{"formula": "cristobalite-type BPO₄", "case": "B vacancy (V_B)", "xc": "r2SCAN with HSE06 band edges", "remark": "further charges may be stable", "(2−/3−) level relative to the valence band maximum [eV]": 5.75, "(2−/3−) level's depth below the conduction band minimum [eV]": 3.76}
{"formula": "UP2S7", "sg": "Fddd", "case": "(113) surface, ending in half a plane of S over S, half a plane of S and PS", "xc": "r2SCAN+rVV10", "Δz of surface S (positive away from the slab center) [angstrom]": -0.27}